{"formula": "hydroxylated monoclinic HfO2(-111), with 2.3 terminal OH and 2.3 bridging OH per nm²", "case": "band of the O-H stretch of OH bonded to Al and Hf (one mode per cell) at the reacting site after the step O-H* + AlMe3 → O-AlMe2* + CH4, 1.3 nm² cell", "xc": "rev-vdW-DF2", "remark": "such values missed their lab check in r2SCAN+rVV10; the product may have lower forms", "harmonic wavenumber [cm-1]": 3618}
{"formula": "OH-terminated α-cristobalite SiO2(101) with 4.9 single Si-OH groups per nm²", "case": "band of the bend of OH bonded to Al and Si (one mode per cell) at the reacting site before the step Al-O-H* + Hf(NMe2)4 → Al-O-Hf(NMe2)3* + HNMe2 (earlier: AlMe3 monomer binds at O-H and loses Me as CH4, then H2O replaces the grafted group's Me with OH, releasing CH4 (twice)), slab model with a cell area of 1.6 nm²", "xc": "rev-vdW-DF2", "remark": "such values missed their lab check in r2SCAN+rVV10", "harmonic wavenumber [cm-1]": 1141}
{"formula": "clean p(2×2)-reconstructed Si(100) surface with asymmetric dimers", "case": "band of the N-C stretch of CH3 bonded to N (mixed with the N-C stretch of CH2 bonded to C and N; rock of CH3 bonded to N; the higher in wavenumber of 2 such; one mode per cell) at the reacting site after the step Hf(NEtMe)4 → Hf(NEtMe)3* + NEtMe*, slab model with a cell area of 1.2 nm²", "xc": "PBEsol", "remark": "the product may have lower forms", "harmonic wavenumber [cm-1]": 1154}
{"formula": "β-Si3N4(0001) with 6.0 NH2/nm² and 6.0 NH/nm²", "case": "band of the scissor of NH2 bonded to Hf (2 modes per cell) at the reacting site after the step N-Hf(NH2)(NEtMe)2* + NH3 → N-Hf(NH2)2(NEtMe)* + HNEtMe (earlier: Hf(NEtMe)4 binds at N-H and loses NEtMe as HNEtMe, then NH3 replaces the grafted group's NEtMe with NH2, releasing HNEtMe), slab model with a cell area of 1.5 nm²", "xc": "PBEsol", "remark": "such values missed their lab check in r2SCAN+rVV10; the product may have lower forms", "harmonic wavenumber (intensity-weighted mean) [cm-1]": 1466}
{"formula": "clean (110) surface of molybdenum", "case": "band of the symmetric Mo-C stretch of C bonded to three Mo and O (one mode per cell) at the reacting site after the step Ru(dmbd)(CO)3 → Ru(dmbd)(CO)2* + CO* (dmbd = 2,3-dimethylbutadiene), slab model with a cell area of 1.1 nm²", "xc": "r2SCAN+rVV10", "remark": "such values missed their lab check in r2SCAN+rVV10; the product may have lower forms", "harmonic wavenumber [cm-1]": 533, "harmonic wavenumber with D in place of H [cm-1]": 533}
{"formula": "pristine amorphous InGaZnO4", "case": "band of the antisymmetric C-H stretch of CH3 bonded to Ga (2 modes per cell) at the reacting site before the step AlMe2* → AlMe* + Me* (earlier: AlMe3 monomer dissociates at its bond to Me), slab model with a cell area of 1.2 nm²", "xc": "PBEsol", "remark": "such values missed their lab check in r2SCAN+rVV10; one small patch, and a learned potential made the glass", "harmonic wavenumber (intensity-weighted mean) [cm-1]": 3064}
{"formula": "Cu2O", "sg": "Pn-3m", "case": "Na on Cu's site next to interstitial H, charge +1, C1 symmetry, local vibrational mode: the 6th highest of 6, mostly of atoms other than the defect's H, in a phonon gap", "xc": "r2SCAN", "remark": "its lab check passed, but had no case like this; the structure may be metastable in r2SCAN; may lie within the host's longitudinal optical band", "harmonic wavenumber [cm-1]": 373}
{"formula": "clean (111) surface of iridium", "case": "band of the symmetric N-C stretch of CH3 bonded to N (4 modes per cell) at the reacting site after the step Hf(NMe2)4 → Hf(NMe2)3* + NMe2*, slab model with a cell area of 1.0 nm²", "xc": "rev-vdW-DF2", "remark": "such values missed their lab check in r2SCAN+rVV10; the product may have lower forms", "harmonic wavenumber (intensity-weighted mean) [cm-1]": 935}
{"formula": "fluorinated monoclinic ZrO2(-111), with 18.0 F per nm²", "case": "band of the Zr-F stretch of F bonded to two Zr (mixed with the antisymmetric Zr-F stretch of F bonded to three Zr; the lower in wavenumber of 2 such; 3 modes per cell), 1.3 nm² cell", "xc": "PBEsol", "remark": "such values missed their lab check in r2SCAN+rVV10; less sure, as it couples to atoms that were held", "harmonic wavenumber (intensity-weighted mean) [cm-1]": 458}
{"formula": "bare Al(111)", "case": "band of the umbrella of CH3 bonded to Al (one mode per cell) at the reacting site after the step SiMe3* → SiMe2* + Me* (earlier: SiMe3(NMe2) dissociates at its bond to NMe2), 1.1 nm² cell", "xc": "PBEsol", "remark": "such values missed their lab check in r2SCAN+rVV10; the product may have lower forms", "harmonic wavenumber [cm-1]": 1125}